As measured, SrO2 (tetragonal, I4/mmm) has a density of 4.7 g/cm³. Within rev-vdW-DF2, SrO2 [C2/c] is found to have a density of 4.51 g/cm^3 and an energy relative to competing phases of -119 meV atom⁻¹. Sr2CoSbO6 [P-1] was studied in r2SCAN+U, where its maximum magnetic moment on an individual atom equals 2.98 μ_B, its magnetization equals 0.00 T and its energy advantage of parallel spin alignment over the best alternative arrangement equals -51 meV per magnetic atom. Within DFT-r2SCAN, Mg3Zn(O2)4 [R-3] is found to have a B0 of 147 GPa. W3B2C [Cmcm] was studied in r2SCAN+D4, where its enthalpy of formation equals 0.10 eV atom⁻¹. Within DFT-HSE06, MgMo2S4 [P-1] is found to have an enthalpy of formation of -1.03 eV atom⁻¹. Within DFT-r2SCAN, NaLu6Bi2MgTe6 [P3m1] is found to have a modulus of rigidity (G) of 23 GPa and a Young's modulus (Y) of 59 GPa. Sc3Ti3Fe5Cu3Sn4Sb2 [P3m1] was studied in DFT-r2SCAN, where its enthalpy of formation equals -0.36 eV atom⁻¹. Within DFT-HSE06, SrMn3O4 [P2/m] is found to have a calculated smallest direct band-gap energy Eg,dir of 2.60 eV, a density of 5.31 g/cm^3 and an energy relative to competing phases of 133 meV atom⁻¹. Within r2SCAN+rVV10, Re2AgB3 [P-3m1] is found to have a V/N of 10.8 Å³ per atom. La3NiIr2P3 [I4_1md] was studied in revTPSS, where its density equals 8.92 g/cm^3 and its DOS(EF) equals 0.42 per eV per atom. Within DFT-r2SCAN, a (011) slab of YMgAlB6 [Pmma] is found to have a surface energy γ of 2.12 J/m^2. Within DFT-r2SCAN, LaNiC [P4_2/mmc] is found to have a modulus of rigidity (G) of 44 GPa and a Young's modulus (Y) of 117 GPa. Within DFT-r2SCAN, hcp Re [P63/mmc] is found to have a magnetic moment per atom of 0.00 μB per atom. Within DFT-r2SCAN, Li2ZrAlB8 [P6/mmm] is found to have an enthalpy of formation of -0.31 eV atom⁻¹. Cr3VO6 [R3] was studied in r2SCAN+U+rVV10, where its modulus of rigidity (G) equals 98 GPa and its Young's modulus (Y) equals 258 GPa. Within DFT-r2SCAN, Tb3Pd4As4 [Immm] is found to have a V/N of 18.8 Å³ per atom.